Calculated properties

According to RPBE//r2SCAN+rVV10, the reaction aniline → C6H6N* + H* (by C-H scission, with the H going to the surface's N) on bare TiN(100) (1.16 nm² cell) (remark: not checked against measurements) has a reaction energy (from the separated reactants to the adsorbed products) of 1.28 eV.